Calculated properties

Am4S7 in P-42m, No. 111 / DFT (r2SCAN) / states at the Fermi level: 0.80 per eV per atom
CaAg4Au8 in I4/mmm, No. 139 / DFT (r2SCAN) / states at the Fermi level: 0.24 per eV per atom
CaLaIr4 in F-43m, No. 216 / DFT (r2SCAN) / states at the Fermi level: 1.06 per eV per atom
CaAu6Ga3 in P1, No. 1 / DFT (r2SCAN) / states at the Fermi level: 0.30 per eV per atom
Y2Ir4GaSn3 in P-4m2, No. 115 / DFT (r2SCAN) / states at the Fermi level: 0.62 per eV per atom
Th2Rh6B in Fm-3m, No. 225 / DFT (r2SCAN) / states at the Fermi level: 0.74 per eV per atom
Y2NiPt3In2 in P3m1, No. 156 / DFT (r2SCAN) / states at the Fermi level: 0.60 per eV per atom
Mn2CrSe6 in C2/m, No. 12 / r2SCAN+rVV10 / states at the Fermi level: 0.27 per eV per atom
Cu2NbGe in P4/mmm / DFT (r2SCAN) / states at the Fermi level: 0.38 per eV per atom
HoCo3Ga2 in P6/mmm, No. 191 / DFT (r2SCAN) / states at the Fermi level: 0.55 per eV per atom
Zr6TiIn5 in P2/m, No. 10 / DFT (r2SCAN) / states at the Fermi level: 0.71 per eV per atom
TaMnZn in R-3m, No. 166 / DFT (r2SCAN) / states at the Fermi level: 0.60 per eV per atom
Y5Sc2 in C2/c / DFT (r2SCAN) / states at the Fermi level: 0.89 per eV per atom
Sr2YGeS5 in Cmc21, No. 36 / DFT (r2SCAN) / states at the Fermi level: 0.038 per eV per atom
V2Se3S in Pm / r2SCAN+rVV10 / states at the Fermi level: 0.37 per eV per atom
Cu3NbO4 in I-42m, No. 121 / DFT (r2SCAN) / states at the Fermi level: 0.039 per eV per atom
PdPtB in Fdd2, No. 43 / DFT (r2SCAN) / states at the Fermi level: 0.28 per eV per atom
Mg4MoRh5 in P4/mmm, No. 123 / DFT (r2SCAN) / states at the Fermi level: 0.53 per eV per atom
Ni5Pt7 in C2 / DFT (r2SCAN) / states at the Fermi level: 1.06 per eV per atom
Mg5RhAg4 in P4/mmm, No. 123 / DFT (r2SCAN) / states at the Fermi level: 0.30 per eV per atom
CaAg5Al7 in Imm2, No. 44 / DFT (r2SCAN) / states at the Fermi level: 0.24 per eV per atom
LaCu2Ga in R-3m, No. 166 / DFT (r2SCAN) / states at the Fermi level: 0.67 per eV per atom
CaYZn4 in Immm, No. 71 / DFT (r2SCAN) / states at the Fermi level: 0.48 per eV per atom
MgZr2Ir2 in Immm, No. 71 / DFT (r2SCAN) / states at the Fermi level: 0.72 per eV per atom
Ni2GaTe3 in P-3m1, No. 164 / r2SCAN+rVV10 / states at the Fermi level: 0.34 per eV per atom
Hf6AlBi2 in P-62m, No. 189 / DFT (r2SCAN) / states at the Fermi level: 0.18 per eV per atom
Sr2AgGaN in P21/m, No. 11 / DFT (r2SCAN) / states at the Fermi level: 0.44 per eV per atom
Ca3Te2 in R-3m / r2SCAN+rVV10 / states at the Fermi level: 0.25 per eV per atom
CaAg2AlS4 in I-42m, No. 121 / DFT (r2SCAN) / states at the Fermi level: 0.39 per eV per atom
MnCu6Zn2 in C2/m, No. 12 / DFT (r2SCAN) / states at the Fermi level: 0.29 per eV per atom
Sc3Pd2Ga3 in P-62m / DFT (r2SCAN) / states at the Fermi level: 0.56 per eV per atom
Rb2K3BaBr6 in C2/m, No. 12 / r2SCAN+rVV10 / states at the Fermi level: 0.27 per eV per atom